First-principles data

## ZnInSbF6 [P3]
r2SCAN+rVV10 results
elastic constant (C11): 59.7 GPa
elastic constant (C12): 47.4 GPa
elastic constant (C13): 12.7 GPa
elastic constant (C33): 9.9 GPa
elastic constant (C44): 14.8 GPa
elastic constant (C14): -2.7 GPa

## BaRh2Bi2 [P2_1/m]
r2SCAN+rVV10 results
elastic constant (C44): 26.4 GPa
elastic constant (C55): 31.3 GPa
elastic constant (C66): 16.9 GPa
elastic constant (C15): 2.1 GPa
elastic constant (C25): -3.4 GPa
elastic constant (C35): -1.6 GPa

## Sr2MgAg4Zn3 [P-4m2]
r2SCAN results
elastic constant (C11): 68.2 GPa
elastic constant (C12): 37.0 GPa
elastic constant (C13): 51.3 GPa
elastic constant (C33): 70.5 GPa
elastic constant (C44): 20.7 GPa
elastic constant (C66): 15.0 GPa

## ZrVB2 [Amm2]
r2SCAN results
elastic constant (C11): 490 GPa
elastic constant (C12): 72.9 GPa
elastic constant (C13): 103 GPa
elastic constant (C22): 364 GPa
elastic constant (C23): 138 GPa
elastic constant (C33): 324 GPa

## Pd5In [Cmmm]
r2SCAN results
elastic constant (C44): 74.8 GPa
elastic constant (C55): 68.5 GPa
elastic constant (C66): 78.4 GPa

## Ta2NbPt3 [Pmma]
r2SCAN results
elastic constant (C11): 474 GPa
elastic constant (C12): 133 GPa
elastic constant (C13): 170 GPa
elastic constant (C22): 490 GPa
elastic constant (C23): 151 GPa
elastic constant (C33): 467 GPa

## MnVS4 [P2/m]
r2SCAN+rVV10 results
elastic constant (C46): 6.0 GPa

## C4H8N2O [P2_1/c]
r2SCAN+rVV10 results
elastic constant (C44): 19.1 GPa
elastic constant (C55): 4.4 GPa
elastic constant (C66): 7.3 GPa
elastic constant (C15): 1.6 GPa
elastic constant (C25): -5.4 GPa
elastic constant (C35): -2.8 GPa

## BaMgF4 [Cmc21]
r2SCAN results
elastic constant (C44): 25.0 GPa
elastic constant (C55): 56.1 GPa
elastic constant (C66): 32.9 GPa

## LaMgPd [Pnma]
r2SCAN results
elastic constant (C11): 82.9 GPa
elastic constant (C12): 59.4 GPa
elastic constant (C13): 42.0 GPa
elastic constant (C22): 79.0 GPa
elastic constant (C23): 60.7 GPa
elastic constant (C33): 82.0 GPa

## C22H24Eu2O16 [P-1]
r2SCAN+rVV10 results
elastic constant (C44): 18.2 GPa
elastic constant (C55): 4.6 GPa
elastic constant (C66): 6.5 GPa
elastic constant (C14): -0.8 GPa
elastic constant (C15): 1.1 GPa
elastic constant (C16): 2.6 GPa

## Ba3Zn2Si4 [C2/m]
r2SCAN results
elastic constant (C46): -4.6 GPa

## cubic potassium hexachlorotellurate
r2SCAN+rVV10 results
elastic constant (C11): 28.2 GPa
elastic constant (C12): 14.3 GPa
elastic constant (C44): 11.4 GPa

## yavapaiite-type BaGe(PO4)2 [C2/m]
r2SCAN results
elastic constant (C46): -2.9 GPa

## Ba2Sc2Mg15 [R-3m]
r2SCAN results
elastic constant (C11): 63.0 GPa
elastic constant (C12): 18.7 GPa
elastic constant (C13): 17.9 GPa
elastic constant (C33): 59.5 GPa
elastic constant (C44): 21.0 GPa
elastic constant (C14): -2.8 GPa

## La2Cl5 [P2_1/m]
r2SCAN+rVV10 results
elastic constant (C44): 21.5 GPa
elastic constant (C55): 19.3 GPa
elastic constant (C66): 18.6 GPa
elastic constant (C15): -1.1 GPa
elastic constant (C25): -2.7 GPa
elastic constant (C35): -10.7 GPa

## Fe3IrSi4 [R3]
r2SCAN results
elastic constant (C15): -7.1 GPa

## ZrNb4 [C2/m]
r2SCAN results
elastic constant (C11): 183 GPa
elastic constant (C12): 138 GPa
elastic constant (C13): 131 GPa
elastic constant (C22): 183 GPa
elastic constant (C23): 130 GPa
elastic constant (C33): 173 GPa

## KH7C3O3 [C2/m]
r2SCAN+rVV10 results
elastic constant (C44): 0.7 GPa
elastic constant (C55): 12.1 GPa
elastic constant (C66): 29.3 GPa
elastic constant (C15): 0.6 GPa
elastic constant (C25): -1.1 GPa
elastic constant (C35): 1.3 GPa

## ZrTi2O6 [P1]
r2SCAN results
elastic constant (C24): 3.9 GPa
elastic constant (C25): 34.0 GPa
elastic constant (C26): -3.1 GPa
elastic constant (C34): -0.3 GPa
elastic constant (C35): 13.2 GPa
elastic constant (C36): -4.8 GPa

## Mg3IrO6 [R-3]
r2SCAN results
elastic constant (C11): 247 GPa
elastic constant (C12): 99.2 GPa
elastic constant (C13): 101 GPa
elastic constant (C33): 210 GPa
elastic constant (C44): 74.8 GPa
elastic constant (C14): -4.5 GPa

## Ca2Bi2O5 [P2_1/c]
r2SCAN results
elastic constant (C46): -4.0 GPa

## monoclinic bismuth titanate
r2SCAN results
elastic constant (C46): 3.8 GPa

## C10H12CuN8S2 [P2_1/c]
r2SCAN+rVV10 results
elastic constant (C46): -1.2 GPa

## TaNi9Ga2 [P4/mmm]
r2SCAN results
elastic constant (C11): 306 GPa
elastic constant (C12): 172 GPa
elastic constant (C13): 175 GPa
elastic constant (C33): 292 GPa
elastic constant (C44): 138 GPa
elastic constant (C66): 131 GPa

## SmBi2O4Cl [P4/mmm]
r2SCAN results
elastic constant (C11): 175 GPa
elastic constant (C12): 89.7 GPa
elastic constant (C13): 31.1 GPa
elastic constant (C33): 88.3 GPa
elastic constant (C44): 19.4 GPa
elastic constant (C66): 84.5 GPa

## La3Cu4Ge2 [C2/m]
r2SCAN results
elastic constant (C44): 40.0 GPa
elastic constant (C55): 33.2 GPa
elastic constant (C66): 33.0 GPa
elastic constant (C15): -12.1 GPa
elastic constant (C25): -0.9 GPa
elastic constant (C35): -9.3 GPa

## C12H8Ag2N4 [C2/c]
r2SCAN+rVV10 results
elastic constant (C11): 62.7 GPa
elastic constant (C12): 62.0 GPa
elastic constant (C13): 33.7 GPa
elastic constant (C22): 130 GPa
elastic constant (C23): 28.1 GPa
elastic constant (C33): 34.5 GPa

## Ba2MgScSe5 [Cmc21]
r2SCAN+rVV10 results
elastic constant (C44): 10.3 GPa
elastic constant (C55): 22.4 GPa
elastic constant (C66): 18.6 GPa

## Rh3PtGe4 [Pm]
r2SCAN results
elastic constant (C46): -1.6 GPa

## Y2IrGeSi [C2/m]
r2SCAN results
elastic constant (C46): -1.2 GPa

## BaIr2Ga5 [Immm]
r2SCAN results
elastic constant (C11): 123 GPa
elastic constant (C12): 46.9 GPa
elastic constant (C13): -0.8 GPa
elastic constant (C22): 120 GPa
elastic constant (C23): 24.1 GPa
elastic constant (C33): 66.6 GPa